Within DFT-PBEsol, the band of the umbrella of CH3 bonded to Si (3 modes per cell) at the reacting site before the step O-SiMe3* + AlCl3 → O-AlCl2* + SiMe3Cl (earlier: SiMe3(NMe2) binds at O-H and loses NMe2 as HNMe2) on α-cristobalite SiO2(101) slab bearing 4.9 single silanols (≡Si-OH) per square nanometer of surface (1.6 nm² cell) (remark: such values missed their lab check in r2SCAN+rVV10) is found to have a harmonic band position averaged over modes with intensities as weights of 1216 1/cm.